* FeTaO4 (C2/m): DFT-PBEsol formation energy from the elements -2.19 eV per atom
* Zr3Nb2MoN6 (P-6m2): SOGGA (remark: doubtful: it includes the strain energy of another functional's geometry) formation energy from the elements -1.44 eV per atom
* GeSb4Se4 (P-3m1): DFT (LDA) formation energy from the elements -0.17 eV per atom
* MgScPt (P-62m): DFT-r2SCAN formation energy from the elements -0.95 eV per atom
* NbV5IrAu (Pmm2): DFT-PBEsol formation energy from the elements -0.26 eV per atom
* SiBiTe3 (R-3), freestanding sheet, 1 layer: MS1 (remark: doubtful: it includes the strain energy of another functional's geometry) formation energy from the elements -0.15 eV per atom
* Zr4ZnSb (P4/mcc): DFT-PBEsol formation energy from the elements -0.39 eV per atom
* Ti15In6Bi2As (Fmmm): DFT-PBEsol formation energy from the elements -0.26 eV per atom
* Sn2PtS6 (R-3), freestanding sheet, 1 layer: rev-vdW-DF2 formation energy from the elements -0.47 eV per atom
* ordered Sn0.5Ge0.5S0.75Se1.25 (Pm): r²SCAN+rVV10 formation energy from the elements -0.35 eV per atom
* Mg3V2O8 (Cmce): r²SCAN+D3(BJ) formation energy from the elements -2.86 eV per atom
* Ta4Ag7PdCu4 (I4mm): MACE-MPA-0 (machine-learned potential) formation energy from the elements 0.18 eV per atom
* SrAg2In5 (Immm): DFT-HSE06 (remark: doubtful: it includes the strain energy of another functional's geometry) formation energy from the elements -0.24 eV per atom
* Rh3Sn4 (R-3m): DFT-r2SCAN formation energy from the elements -0.40 eV per atom
* Zr3Rh2PdAlIn2 (Amm2): DFT-r2SCAN formation energy from the elements -0.81 eV per atom
* ordered LiYI2.5Br1.5 (Cm): rev-vdW-DF2 formation energy from the elements -1.80 eV per atom
* NbSnS4 (C2/m): DFT-r2SCAN (remark: doubtful: it includes the strain energy of another functional's geometry) formation energy from the elements -0.76 eV per atom
* CaPd6In6 (Immm): PET-MAD-S 1.6 (machine-learned potential) formation energy from the elements -0.59 eV per atom
* ordered W0.5Mo0.5S1.5Se0.5 (Pmc2_1), freestanding sheet, 1 layer: DFT (LDA) (remark: doubtful: it includes the strain energy of another functional's geometry) formation energy from the elements -0.92 eV per atom
* Zr2ZnO (Cmcm): DFT (LDA) (remark: doubtful: it includes the strain energy of another functional's geometry) formation energy from the elements -1.59 eV per atom
* Sr2BiSbO2Te3 (Cm): MACE-MPA-0+D3(BJ) (machine-learned potential) formation energy from the elements -1.48 eV per atom
* NaLiCO3 (P63/mmc): DFT-HSE06 formation energy from the elements -1.73 eV per atom
* ordered Sc0.75Al0.25N (Pmmn): DFT-r2SCAN formation energy from the elements -1.94 eV per atom
* Hf3CoNi2Al3 (P-62m): DFT-HSE06 formation energy from the elements -0.56 eV per atom